Simulation summary

With r2SCAN+rVV10, we obtain for B_i in SrZnBi2 (I4/mmm) a volume that one added B atom takes up of 7.0 Å³ and a change of the cell's net moment with one B atom added of 0.00 μB.

Calculations on B_i in ZnBeGe2N4 (I-4) with DFT (r2SCAN) yield a volume that one added B atom takes up of 12.7 Å³ and a change of the cell's net moment with one B atom added of 1 μB.